## bare W(110) against amorphous Si₃N₄ having 4.3 NH₂ and 4.3 NH sites per nm², initial uptake of triisobutylaluminium with no inhibitor, 10 Pa precursor partial pressure
transition-state theory on optB88-vdW//r²SCAN+rVV10 (no better than guessing on published processes) results
remark: r2SCAN+rVV10 missed its lab check on sticking probabilities; first steps on ideal surfaces, not a film's selectivity; one patch of a glass that a learned potential made; the limits are for a further step that takes 1 s or no time; the slab has a lower form; this approach missed its lab check on selectivity; uptake on Si3N4 is rough; uptake on W(110) may be too high
lower estimate of log10 of the relative uptake rate, W(110) vs. Si₃N₄, at T = 350 °C: 0.0
upper limit of log10 of the uptake rate on W(110) over that on Si₃N₄ at 350 °C: 2.2